DFT results

InHf2N (P6_3/mmc, No. 194), (0001) surface plane | DFT (r2SCAN) | E_surf 1.86 J/m^2
Ca2Zr3O8 (P-1), (201) surface | DFT (r2SCAN) | E_surf 0.94 J/m^2
Tl2GeO3 (Cmc2_1, No. 36), (3 1 0) surface plane | DFT (r2SCAN) | E_surf 0.11 J/m^2
Ga4Co3La (P4/mmm, No. 123), (1 1 1) surface plane | DFT (r2SCAN) | E_surf 1.31 J/m^2